Crystal; Space group; System; lab value; Method; Remark; Result
Al2Ga2In3Sb7; I-4m2, #119; -; -; DFT-LDA; doubtful: it includes the strain energy of another functional's geometry; formation enthalpy -0.08 eV/atom
LuYO4; Cm; -; -; HSE12s; -; calculated E_gap 6.27 eV
Sr5MgO6; C2/m; +3% biaxial strain in the (100) plane; -; PET-MAD-S 1.6+D3(BJ) (machine-learned potential); -; volume 16.3 Å3/atom
BaCu2S2; I41/amd, #141; (001) biaxial strain, ε = -3%; unstrained BaCu2S2 (α, Pnma): band gap 2.3 eV; HSE03; -; calculated E_gap 2.41 eV
magnesium monoxide; P42/mnm, #136; -; MgO (phase not stated): band gap 7.8 eV (bulk value, approximate); DSH; -; calculated E_gap 7.26 eV
NiB; Cmcm; -; -; DFT (PBEsol); -; "D(E) averaged from about 0.2 eV below to about 0.2 eV above E_F 0.285 states/eV per atom; average band velocity magnitude at E_F 4.540 10⁵ m/s"
AlGaHgS3Se; P1, #1; (010) biaxial strain, ε = -3%; -; SevenNet-l3i5 (machine-learned potential); -; volume 23.6 Å3/atom
NaGeP; R3m; -; -; r2SCAN meta-GGA; -; "unit-cell parameter a 3.636 Å; lattice constant c 17.01 Å; theoretical density 3.238 g/cm3; average distance from each atom to its closest neighbor 2.603 Å"
C3TaVW; R3, #146; -; -; PET-OMAD-S (machine-learned potential); -; "shear modulus (VRH average) 176.6 GPa; isotropic Young's modulus in the Voigt–Reuss–Hill (VRH) scheme 443.7 GPa; elastic stiffness constant C11 511.5 GPa; elastic stiffness constant C12 162.1 GPa; elastic stiffness constant C13 180.1 GPa; elastic stiffness constant C33 696.0 GPa"
Sn2NiF6; P-3; -; -; BEEF-vdW; -; compression modulus 22 GPa
CaCe2ZrO6; R-3; -; -; MACE-MPA-0 (machine-learned potential); -; "shear modulus (VRH average) 45.79 GPa; isotropic Young's modulus in the Voigt–Reuss–Hill (VRH) scheme 117.1 GPa; elastic stiffness constant C11 186.0 GPa; elastic stiffness constant C12 88.51 GPa; elastic stiffness constant C13 41.53 GPa; elastic stiffness constant C33 117.6 GPa"
BaNNd3; Pm-3m, #221; -; -; HSE06 hybrid DFT; -; "D(E) averaged from about 0.2 eV below to about 0.2 eV above E_F 0.722 states/eV per atom; spin polarisation in the vicinity of the Fermi level 4.25 %; largest atomic spin magnetic moment 3.061 μB"
Cd3S2Se; Immm, #71; at 1 gigapascals; -; DFT (PBEsol); -; volume 20.3 Å3/atom
CuInIrZr; F-43m, #216; -; -; optB88-vdW; -; volume 17.3 Å3/atom
Ag2CdI4; P-42m; -; -; TASK; -; calculated E_gap 3.20 eV
PdRuSc2; P4/mmm, #123; -; -; BEEF-vdW; doubtful; D(E) averaged from about 0.2 eV below to about 0.2 eV above E_F 0.341 states/eV per atom
Mn3Nb2Sc; P4/mmm, #123; at 4 gigapascals; -; SCAN; doubtful: the cells may be in different spin or electronic states, so their differences needn't come from the stated change; "D(E) averaged from about 0.2 eV below to about 0.2 eV above E_F 0.988 states/eV per atom; spin polarisation in the vicinity of the Fermi level -39.96 %; largest atomic spin magnetic moment 3.166 μB"
CsK2CeCl6; R3; -; -; HSE06 hybrid DFT; -; calculated E_gap 4.86 eV
AuC4N4Rb3; R3c, #161; -; -; HISS+SOC; -; calculated E_gap 6.12 eV
AlCuRu2; P4/mmm, #123; -; -; PET-OMAD-S (machine-learned potential); -; "elastic stiffness constant C44 149.6 GPa; isotropic Poisson ratio (VRH) 0.322; polycrystalline longitudinal sound velocity 5.908 km s⁻¹; polycrystalline shear wave velocity 3.026 km s⁻¹; Debye temperature derived from elastic moduli 431.9 K"
Ga2InN4Y; I-4, #82; -; -; MS2; -; effective mass of electrons 0.19 m₀
Ba4LiZn; P4/mmm, #123; -; -; r2SCAN meta-GGA; -; "phonon-limited in-plane resistivity ρ_ab at 300 K 82.26 uOhm cm; c-axis ρ_e-ph at 300 K 110.2 uOhm cm; electron-phonon coupling constant λ 0.506; average distance an electron travels between collisions at 300 K 3.792 nm"
CdHg2Mg3Se6; C2/m, #12; using the Mg3CdHg2S6 cell parameters; -; DSH; -; calculated E_gap 2.09 eV
AsGa3P2; Pmm2, #25; -; -; GFN1-xTB (tight binding); -; volume 23.0 Å3/atom
AgCuSn; Pmc21, #26; -; -; DFT (PBEsol); -; volume 18.0 Å3/atom
eta-N2Ti3; -; at 20 gigapascals; -; r2SCAN meta-GGA; -; relative volume variation -7.412 %
MnO4Sn2; P42/mbc, #135; -; -; r2SCAN meta-GGA; not the ground state; "theoretical density 5.820 g/cm3; average distance from each atom to its closest neighbor 1.963 Å; unit-cell parameter a 8.384 Å; lattice constant c 5.786 Å; average distance from the Mn site to its 6 nearest neighbors 1.920 Å"
CCaFLiO3; P-6m2, #187; -; -; AM05; -; calculated E_gap 4.06 eV
Al3PSb2; Imm2, #44; (001) biaxial strain, ε = +4.5%; -; PET-OMat-S (machine-learned potential); -; "strain-induced change in total energy 27.51 meV per atom; mean in-plane normal stress in the tension-positive convention 3.488 GPa"
CuIrZnZr; I-4m2, #119; -; -; PET-OMat-S (machine-learned potential); without LO-TO splitting; top zone-centre optical mode 222 cm⁻¹
Al5P2As2Sb; R3m; -; -; DFT (PBEsol); doubtful: the gap is so narrow that the bands may be inverted; effective mass of electrons 0.32 m₀
LuSn2Zn; P4/nmm, #129; -; -; r2SCAN meta-GGA; -; volume 22.2 Å3/atom